Compound & Space group & System & Theory & Remark & Result \\
\hline
InGa$_2$BN$_4$ & Cm, monoclinic & - & GW (G0W0 from PBE) & - & theoretical lowest direct bandgap 2.115 eV \\
Ba$_2$SnPbO$_6$ & P4/mmm, tetragonal & - & PBEsol & - & E$_f$ -2.1 eV atom⁻¹ \\
ordered In$_{0.875}$Al$_{0.125}$P$_{0.375}$Sb$_{0.625}$ & P3m1, trigonal & - & PBEsol & - & crystal density 5.252 g cm⁻³; average nearest-neighbor distance ⟨d$_{NN}$⟩ 2.645 Å; a-axis lattice constant 4.392 Å; c-axis length 29.01 Å; average of the 4 shortest interatomic distances from the P site 2.593 Å \\
ordered Hf$_{0.5}$Ti$_{0.5}$O$_2$ & P4/nbm, tetragonal & -2.4% biaxial strain in the (001) plane, other dimensions held & PBEsol & doubtful & harmonic average of the effective mass of holes over crystal directions 2.342 m0; strain energy 21.70 meV/atom \\